1. otherwise hydrogen-terminated Si(001) 2x1 surface, reaction SiH2Cl2(g) → SiH2Cl* + Cl* (dissociative adsorption) at the two atoms of one dimer (bare Si and bare Si), 2.36 nm² cell: rev-vdW-DF2//r2SCAN+rVV10 (remark: r2SCAN+rVV10 missed its lab check on barriers) barrier height referenced to the adsorbed state 0.08 eV, energy of the transition state above the separated reactants -0.32 eV, barrier for the reverse reaction 1.93 eV, overall energy barrier (largest rise from any state to a later one) 0.08 eV
2. β-Si3N4 (P63/m), C–vacancy complex (CSi–VN), charge 0, spin 1/2, on the N site with 3 Si at a mean 1.73 Å, about Cs symmetry, nucleus: N with 1 C at 1.45 Å and 2 Si at 1.76 Å, 1.45 Å from the atom with the most spin: PBEsol on HSE06 geometries ¹⁴N isotropic hyperfine coupling constant 20.4 MHz, ¹⁴N dipolar HFCC A_dip (A∥ = A_iso + 2A_dip) 4.25 MHz, net spin within the atom's Voronoi cell 0.095 electrons
3. aluminum vacancy on the aluminum-terminated (11-1) face of CuAl (C2/m), top atoms shifted to the lowest form found in the cut's own cell, cell with β = 125°: r²SCAN (remark: not checked against measurements; its lowest form is Al vacancy plus Al on Cu's site plus Cu on Al's site; another, rearranged cut of this plane is lower; this form of the face wouldn't be stable in equilibrium; the path runs obliquely to this direction) Vineyard prefactor for hopping across [1-10] 370 THz, absolute value of the imaginary vibrational frequency at the transition state, across [1-10] 2.0 THz
4. the gas-phase reaction InCl2(hfac) → InCl2 + hfac, hfac: hexafluoroacetylacetonato: CCSD(T)//PBE0-D3(BJ) (remark: not checked against measurements) enthalpy of bond dissociation at 298 K 368.1 kJ mol⁻¹
5. wz-GaN:Zn,Ti with 8.33% Zn and 8.33% Ti as percentages of all cation sites, (0001) film at 0% biaxial strain, one quasi-random Ga40Zn4Ti4N48 cell, single domain: r2SCAN+rVV10 (remark: this method missed its lab check) d33,f (clamped film, out-of-plane) 2.54 pm/V
6. metal-insulator-metal stack (amorphous ZrO2, TiN(001) electrodes, O excess of 5.2 atoms/nm²), Zr atom (bonded to 7 O at 1.99 to 2.79 Å; bonded to the added O; 3.6 Å into the amorphous ZrO2 from the electrode's outer plane) at interstitial O (1.7 Å into the amorphous ZrO2 from the electrode's outer plane) in a stack: r2SCAN ΔSCF (remark: atoms' shifts narrowly missed their lab check; one small model of the interface; includes a wider rearrangement of the stack; atoms move off their sites; the oxide's binding energies are probably too high) ΔE_B(Zr 3d) relative to ZrF4 vapor (solid referred to the Fermi level, vapor to the vacuum level) -9.64 eV
7. α-cristobalite SiO2(101) with 4.9 single silanols per nm², Ta atom (bonded to 5 O, and to O of the surface) of intact adsorbed Ta(OEt)5, coverage 0.61 per nm²: HSE06 ΔSCF on r2SCAN+rVV10 geometries (remark: its lab check passed, but had no case like this; its calibration, in a metal, may not carry over; less sure for a transition metal in a compound) Ta 4f7/2 binding energy (referenced to the vacuum level of the adsorbate-free surface, calibrated to one measured line) 31.51 eV
8. gaseous ZrFCl3, name: trichlorofluorozirconium: CCSD(T)//ωB97X-D3(BJ) vertical ionization energy 12.10 eV